Computed values

Crystal & Space group & Case & Functional & Remark & Result \\
\hline
Sb3S2 & I4/mmm & - & rVV10 & - & density of states within about 0.2 eV of the Fermi level 0.588 states/eV per atom \\
FeMn$_6$Pd & #25 & - & DFT-PBEsol & - & density of states within about 0.2 eV of the Fermi level 1.308 states/eV per atom \\
TaPdCuIn & F-43m & - & DFT-HSE06 & - & density of states within about 0.2 eV of the Fermi level 0.373 states/eV per atom; mean Fermi velocity 5.822 10⁵ m/s \\
Sr$_2$InBi$_5$ & #139 & with the lattice vectors of Ca$_2$InBi$_5$ & DFT-r2SCAN & - & density of states within about 0.2 eV of the Fermi level 0.526 states/eV per atom \\
IrPt$_2$PdSi$_4$ & #6 & (010) in-plane biaxial strain of +1% & WC & - & density of states within about 0.2 eV of the Fermi level 0.233 states/eV per atom \\
Pd$_2$AgSn$_6$ & #12 & - & DFT (LDA) & - & density of states within about 0.2 eV of the Fermi level 0.389 states/eV per atom \\
Mo$_2$IrO$_6$ & #164 & at 5 GPa & DFT-HSE06 & not the ground state & density of states within about 0.2 eV of the Fermi level 0.114 states/eV per atom; spin polarisation near the Fermi level 7.83 %; largest spin moment on one atom 1.423 μB \\
Ca$_2$MgNi$_4$Al$_3$ & #115 & uniaxial ε_[001] = +1.6%, ε$_⊥$ = 0 & SCAN & doubtful & density of states within about 0.2 eV of the Fermi level 0.576 states/eV per atom \\